- a-GaZnO (Ga:Zn = 1:2), O atom (bonded to 3 Ga; 2.93 Å from the defect) at an O vacancy holding one H (charge -1; as H on metal; the missing O was bonded to 1 Ga and 3 Zn; nearest metals Ga at 1.7 Å, Zn at 1.9 Å, Zn at 2.1 Å, Zn at 2.3 Å and Ga at 3.5 Å): DFT-r2SCAN (remark: not checked against measurements; a learned potential made the glass; metals trap two of the electrons, and in HSE06 such forms are almost never as stable as charge +1; without the cell's charged background, about 0.2 eV higher per unit of positive charge; with the core hole its sign may differ) initial-state ΔBE(O 1s) vs. the O mean in the defect-free film 0.38 eV, O 1s BE shift (initial state only, same atom, defective minus pristine) -0.48 eV
- a-GaZnO (Ga:Zn = 1:1), O atom (bonded to 4 Zn; 3.20 Å from the defect) at an O vacancy with one H 4.0 Å away (charge -1; as H on metal; the missing O was bonded to 2 Ga and 2 Zn; the metals nearest to the vacant site are Ga at 1.3 Å, Zn at 1.8 Å, Zn at 2.1 Å, Zn at 3.2 Å and Zn at 3.4 Å): DFT-r2SCAN (remark: not checked against measurements; a learned potential made the glass; metals trap two of the electrons; without the cell's charged background, about 0.2 eV higher per unit of positive charge; with the core hole its sign may differ) initial-state ΔBE(O 1s) vs. the O mean in the defect-free film -0.26 eV, O 1s BE shift (initial state only, same atom, defective minus pristine) 0.06 eV
- a-InZnO (In:Zn = 2:1), O atom (bonded to 3 In and 1 Zn; 2.59 Å from the defect) at interstitial H (charge +1; as a hydroxyl; nearest metals Zn at 2.4 Å, In at 2.8 Å, In at 2.8 Å, In at 2.9 Å and In at 3.2 Å): DFT-r2SCAN (remark: not checked against measurements; a learned potential made the glass; without the cell's charged background, about 0.2 eV higher per unit of positive charge; with the core hole its sign may differ) initial-state ΔBE(O 1s) vs. the O mean in the defect-free film 0.69 eV, O 1s BE shift (initial state only, same atom, defective minus pristine) 0.24 eV
- amorphous indium gallium zinc oxide with an atomic ratio of In:Ga:Zn = 2:1:3, O atom (bonded to 1 In, 1 Ga and 2 Zn; 3.15 Å from the defect) at an O vacancy holding one H (charge -1; as H on metal; the missing O was bonded to 3 In and 1 Zn; nearest metals In at 2.0 Å, Zn at 2.4 Å, In at 2.4 Å, In at 2.5 Å and Zn at 2.9 Å): DFT-r2SCAN (remark: not checked against measurements; a learned potential made the glass; metals trap two of the electrons, and in HSE06 such forms are almost never as stable as charge +1; includes a lasting rearrangement of the glass; without the cell's charged background, about 0.2 eV higher per unit of positive charge; with the core hole its sign may differ) initial-state ΔBE(O 1s) vs. the O mean in the defect-free film -0.17 eV, O 1s BE shift (initial state only, same atom, defective minus pristine) 0.08 eV
- a-InZnO (In:Zn = 1:2), O atom (bonded to 1 In and 3 Zn; 3.38 Å from the defect) at interstitial H (charge -1; as a hydroxyl; nearest metals Zn at 2.2 Å, Zn at 2.4 Å, Zn at 2.5 Å, Zn at 2.5 Å and Zn at 2.6 Å): DFT-r2SCAN (remark: not checked against measurements; a learned potential made the glass; it may ionize in a larger cell; metals trap two of the electrons, and in HSE06 such forms are almost never as stable as charge +1; includes a lasting rearrangement of the glass; without the cell's charged background, about 0.2 eV higher per unit of positive charge; with the core hole its sign may differ) initial-state ΔBE(O 1s) vs. the O mean in the defect-free film 0.23 eV, O 1s BE shift (initial state only, same atom, defective minus pristine) 0.27 eV
- amorphous In-Ga-Zn oxide (In:Ga:Zn = 1:3:6), O atom (bonded to 3 In and 1 Zn; 2.60 Å from the defect) at interstitial H (charge +1; as a hydroxyl; nearest metals Ga at 2.5 Å, Zn at 2.6 Å, In at 3.0 Å, Zn at 3.0 Å and Zn at 3.1 Å): DFT-r2SCAN (remark: not checked against measurements; a learned potential made the glass; without the cell's charged background, about 0.2 eV higher per unit of positive charge; with the core hole its sign may differ) initial-state ΔBE(O 1s) vs. the O mean in the defect-free film 0.06 eV, O 1s BE shift (initial state only, same atom, defective minus pristine) 0.22 eV
- InGaZnO4 quenched into the amorphous state at 270 K ps⁻¹, O atom (bonded to 3 In and 1 Zn; 3.20 Å from the defect) at an O vacancy with one H 3.0 Å away (charge -1; as H on metal; the missing O was bonded to 1 In, 1 Ga and 1 Zn; the metals nearest to the vacant site are Zn at 1.6 Å, In at 2.0 Å, Ga at 2.5 Å, Zn at 3.1 Å and Zn at 3.5 Å): DFT-r2SCAN (remark: not checked against measurements; a learned potential made the glass; it may ionize in a larger cell; metals trap two of the electrons, and in HSE06 such forms are almost never as stable as charge +1; includes a lasting rearrangement of the glass; without the cell's charged background, about 0.2 eV higher per unit of positive charge; with the core hole its sign may differ) initial-state ΔBE(O 1s) vs. the O mean in the defect-free film -0.21 eV, O 1s BE shift (initial state only, same atom, defective minus pristine) -0.09 eV
- amorphous indium gallium zinc oxide with an atomic ratio of In:Ga:Zn = 4:1:1, O atom (bonded to 3 In; 2.67 Å from the defect) at an O vacancy holding one H (charge +1; as H on metal; the missing O was bonded to 2 In, 1 Ga and 1 Zn; nearest metals Ga at 1.9 Å, In at 2.3 Å, Zn at 2.5 Å, In at 2.7 Å and In at 3.9 Å): DFT-r2SCAN (remark: not checked against measurements; a learned potential made the glass; without the cell's charged background, about 0.2 eV higher per unit of positive charge; with the core hole its sign may differ) initial-state ΔBE(O 1s) vs. the O mean in the defect-free film -0.06 eV, O 1s BE shift (initial state only, same atom, defective minus pristine) 0.08 eV
- a-InGaO (In:Ga = 1:1), O atom (neighbours Ga at 1.90 Å (which has 4 O), Ga at 1.97 Å (3 O), In at 2.13 Å (5 O), In at 2.24 Å (4 O); 3.14 Å from the defect) at an O vacancy holding one H (charge -1; as H on metal; the missing O was bonded to 1 In and 2 Ga; nearest metals Ga at 2.0 Å, Ga at 2.2 Å, In at 2.3 Å, In at 2.8 Å and In at 3.5 Å): DFT-r2SCAN (remark: not checked against measurements; a learned potential made the glass; metals trap two of the electrons, and in HSE06 such forms are almost never as stable as charge +1; includes a lasting rearrangement of the glass; without the cell's charged background, about 0.2 eV higher per unit of positive charge; with the core hole its sign may differ) initial-state ΔBE(O 1s) vs. the O mean in the defect-free film 1.00 eV, O 1s BE shift (initial state only, same atom, defective minus pristine) 0.71 eV
- glassy Ga2O3, O atom (bonded to 4 Ga; 3.60 Å from the defect) at interstitial H (charge -1; as a hydroxyl; nearest metals Ga at 2.4 Å, Ga at 2.5 Å, Ga at 2.7 Å, Ga at 3.3 Å and Ga at 3.3 Å): DFT-r2SCAN (remark: not checked against measurements; a learned potential made the glass; metals trap two of the electrons; includes a lasting rearrangement of the glass; without the cell's charged background, about 0.2 eV higher per unit of positive charge; with the core hole its sign may differ) initial-state ΔBE(O 1s) vs. the O mean in the defect-free film -0.33 eV, O 1s BE shift (initial state only, same atom, defective minus pristine) -0.36 eV
- a-GaZnO (Ga:Zn = 2:1), O atom (bonded to 3 Ga; 2.54 Å from the defect) at an O vacancy holding one H (charge +1; as H on metal; the missing O was bonded to 2 Ga and 1 Zn; nearest metals Ga at 1.9 Å, Zn at 2.0 Å, Ga at 2.5 Å, Ga at 2.5 Å and Zn at 3.5 Å): DFT-r2SCAN (remark: not checked against measurements; a learned potential made the glass; includes a lasting rearrangement of the glass; without the cell's charged background, about 0.2 eV higher per unit of positive charge; with the core hole its sign may differ) initial-state ΔBE(O 1s) vs. the O mean in the defect-free film 1.13 eV, O 1s BE shift (initial state only, same atom, defective minus pristine) 0.65 eV
- amorphous indium gallium zinc oxide with an atomic ratio of In:Ga:Zn = 2:3:1, O atom (bonded to 1 In and 2 Ga; 3.38 Å from the defect) at interstitial H (charge +1; as a hydroxyl; nearest metals Ga at 2.4 Å, In at 2.5 Å, Ga at 2.5 Å, Ga at 2.8 Å and Ga at 3.0 Å): DFT-r2SCAN (remark: not checked against measurements; a learned potential made the glass; includes a lasting rearrangement of the glass; without the cell's charged background, about 0.2 eV higher per unit of positive charge; with the core hole its sign may differ) initial-state ΔBE(O 1s) vs. the O mean in the defect-free film 0.12 eV, O 1s BE shift (initial state only, same atom, defective minus pristine) 0.06 eV